Pd3Au3In2 [Pmmm], -1.5% uniaxial strain along [001], other dimensions held
functional: DFT (PBEsol)
strain energy per atom: 2.315 meV atom⁻¹
axial stress under uniaxial loading (tensile positive): -3.025 GPa

cubic TaPt3 [No. 221], (110) plane strained biaxially by -2%
functional: SevenNet-0 (machine-learned potential)
strain energy per atom: 11.34 meV atom⁻¹
⟨σ_∥⟩ (tension positive): -5.642 GPa

rhombohedral Li6UO6 (hexalithium uranate) [No. 166], (0001) plane strained biaxially by +2%
functional: r2SCAN meta-GGA
strain energy per atom: 5.261 meV atom⁻¹
⟨σ_∥⟩ (tension positive): 3.595 GPa

tetragonal Ag2FeCuP2O8 [No. 81], [001] axis strained uniaxially by +3%
functional: SevenNet-0 (machine-learned potential)
remark: doubtful: it relaxed to a cell whose proportions differ from the given one's by over 8%
strain energy per atom: 0.177 meV atom⁻¹
axial stress under uniaxial loading (tensile positive): 0.128 GPa

orthorhombic CrSb2 (chromium diantimonide) [No. 34], ε = +2% along [100], all other strain components zero
functional: PET-OMat-S (machine-learned potential)
strain energy per atom: 2.784 meV atom⁻¹
axial stress under uniaxial loading (tensile positive): 1.864 GPa

tetragonal Ta2Nb5 [No. 139], (001) plane strained biaxially by -2%
functional: PET-MAD-S 1.6 (machine-learned potential)
strain energy per atom: 4.999 meV atom⁻¹
⟨σ_∥⟩ (tension positive): -2.374 GPa

ScIn3AlN5 [Imm2], +3% biaxial strain in the (001) plane
functional: r2SCAN+SOC
strain energy per atom: 10.24 meV atom⁻¹
⟨σ_∥⟩ (tension positive): 3.726 GPa

cubic YB6 (yttrium hexaboride) [No. 221], (110) plane strained biaxially by +2%
functional: PET-OMat-S (machine-learned potential)
strain energy per atom: 6.505 meV atom⁻¹
⟨σ_∥⟩ (tension positive): 5.246 GPa

L10 TiIr, ε = -2.4% along [001], all other strain components zero
functional: PET-OMat-S (machine-learned potential)
strain energy per atom: 9.083 meV atom⁻¹
axial stress under uniaxial loading (tensile positive): -8.101 GPa

monoclinic ordered In0.5Ga0.5Bi [No. 12], +2.4% biaxial strain in (001), no Poisson relaxation
functional: PET-MAD-S 1.6 (machine-learned potential)
strain energy per atom: 8.307 meV atom⁻¹
⟨σ_∥⟩ (tension positive): 1.836 GPa

tetragonal MgTe (magnesium telluride) [No. 136], [100] axis strained uniaxially by +1%
functional: r2SCAN+SOC
strain energy per atom: -0.021 meV atom⁻¹
axial stress under uniaxial loading (tensile positive): 0.061 GPa

rhombohedral Ti (titanium) [No. 166], [1-100] axis strained uniaxially by +0.8%
functional: MEAM (force field)
strain energy per atom: 0.433 meV atom⁻¹
axial stress under uniaxial loading (tensile positive): 0.985 GPa